First-principles data

Hf2SiGeO8 [Immm]; PBEsol; atomic volume: 11 Å^3/atom
Ag1 S3 Ta1 [Cmcm, no. 63], (1 1 0)-oriented surface, d_slab = 13.0 Å; WC (remark: doubtful: it includes the strain energy of another functional's geometry); specific surface energy: 1.0 J/m²
ordered In0.5Ga0.5Sb [Cm, no. 8]; PBEsol (remark: doubtful: it includes the strain energy of another functional's geometry); formation energy per atom: -0.1 eV per atom
Pb6 S5 Se1 [C2/m, no. 12], (1 0 0)-oriented surface, d_slab = 18.9 Å; PET-OMat-S (machine-learned potential); specific surface energy: 0.4 J/m²